AgNiF6 (R-3, rhombohedral) by r2SCAN+U => conduction-band effective mass 2.50 m_e